[the study of adsorption in HSE06+D4 (starting from r2SCAN+rVV10's structures)] Rh2IrS4 (space group C2/m), (20-1) surface: energy change on hydrogen adsorption using the HSE06 hybrid functional with Grimme's D4 dispersion = 0.07 eV, energy change on sulfur adsorption using the HSE06 hybrid functional with Grimme's D4 dispersion = 0.59 eV, HSE06+D4 adsorption energy difference (H minus S) = -0.51 eV
[the study of adsorption in HSE06+D4 (starting from r2SCAN's structures)] ScTaC2 (space group R-3m), (10-14) surface plane: energy change on hydrogen adsorption using the HSE06 hybrid functional with Grimme's D4 dispersion = -0.90 eV
[the study of adsorption in HSE06+D4 (starting from r2SCAN's structures)] Ti3Al7 (space group C2/m), (5 1 0) surface plane: energy change on hydrogen adsorption using the HSE06 hybrid functional with Grimme's D4 dispersion = -1.01 eV, energy change on nitrogen adsorption using the HSE06 hybrid functional with Grimme's D4 dispersion = -2.31 eV, HSE06+D4 adsorption energy difference (H minus N) = 1.30 eV
[the study of adsorption in HSE06+D4 (starting from r2SCAN's structures)] PtIn (space group C2/m), (1 1 -1) surface plane: energy change on hydrogen adsorption using the HSE06 hybrid functional with Grimme's D4 dispersion = -0.48 eV, energy change on sulfur adsorption using the HSE06 hybrid functional with Grimme's D4 dispersion = -0.87 eV, HSE06+D4 adsorption energy difference (H minus S) = 0.39 eV
[the study of adsorption in HSE06+D4 (starting from r2SCAN's structures)] ScGa2RhO6 (space group P2_1/m), (1 0 0) surface plane (remark: at this coverage): energy change on hydrogen adsorption using the HSE06 hybrid functional with Grimme's D4 dispersion = 1.88 eV
[the study of adsorption in HSE06+D4 (starting from r2SCAN's structures)] C49 ZrSi2, (0 1 0) surface plane: energy change on hydrogen adsorption using the HSE06 hybrid functional with Grimme's D4 dispersion = -0.33 eV, energy change on nitrogen adsorption using the HSE06 hybrid functional with Grimme's D4 dispersion = -0.82 eV, HSE06+D4 adsorption energy difference (H minus N) = 0.49 eV
[the study of adsorption in HSE06+D4 (starting from r2SCAN+rVV10's structures)] Ir7N2 (space group P-3m1), (0001) surface: energy change on hydrogen adsorption using the HSE06 hybrid functional with Grimme's D4 dispersion = -1.43 eV
[the study of adsorption in HSE06+D4 (starting from r2SCAN's structures)] Hf2NiGe2PS (space group P4/nmm), (0 0 1) surface plane: energy change on hydrogen adsorption using the HSE06 hybrid functional with Grimme's D4 dispersion = 0.55 eV, CO adsorption energy (HSE06+D4) = -0.70 eV, E_ads(H) − E_ads(CO) (HSE06+D4) = 1.25 eV
[the study of adsorption in HSE06+D4 (starting from r2SCAN's structures)] Pd3AuZn3In (space group R3m), (01-18) surface plane (remark: on one of two sides that nearly tie): energy change on hydrogen adsorption using the HSE06 hybrid functional with Grimme's D4 dispersion = -0.46 eV, CO adsorption energy (HSE06+D4) = -1.16 eV, E_ads(H) − E_ads(CO) (HSE06+D4) = 0.70 eV
[the study of adsorption in HSE06+D4 (starting from r2SCAN+rVV10's structures)] Al3IrS6 (space group Cc), (0 1 0) surface plane, slab: large: energy change on hydrogen adsorption using the HSE06 hybrid functional with Grimme's D4 dispersion = 0.07 eV
[the study of adsorption in HSE06+D4 (starting from r2SCAN+rVV10's structures)] K8FeSb7S16 (space group C2), (1 1 0) surface plane, slab: large (remark: on one of two sides that nearly tie): energy change on hydrogen adsorption using the HSE06 hybrid functional with Grimme's D4 dispersion = -0.40 eV
[the study of adsorption in HSE06+D4 (starting from r2SCAN+rVV10's structures)] BiScS3 (space group Pnma), (100) surface, slab: large (remark: at this coverage): energy change on hydrogen adsorption using the HSE06 hybrid functional with Grimme's D4 dispersion = 0.21 eV
[the study of adsorption in HSE06+D4 (starting from r2SCAN's structures)] ZnTa4S8 (space group P63/mmc), (0001) surface: energy change on hydrogen adsorption using the HSE06 hybrid functional with Grimme's D4 dispersion = -0.66 eV
[the study of adsorption in HSE06+D4 (starting from r2SCAN's structures)] PdSn2 (space group Cmce), (1 1 0) surface plane: energy change on hydrogen adsorption using the HSE06 hybrid functional with Grimme's D4 dispersion = 0.21 eV, CO adsorption energy (HSE06+D4) = -0.86 eV, E_ads(H) − E_ads(CO) (HSE06+D4) = 1.07 eV
[the study of adsorption in HSE06+D4 (starting from r2SCAN's structures)] MoO3 (space group P2_12_12_1), (0 0 1) surface plane: energy change on hydrogen adsorption using the HSE06 hybrid functional with Grimme's D4 dispersion = -1.09 eV
[the study of adsorption in HSE06+D4 (starting from r2SCAN+rVV10's structures)] Zn15PtTe16 (space group I-42m), (110) surface: energy change on hydrogen adsorption using the HSE06 hybrid functional with Grimme's D4 dispersion = -0.25 eV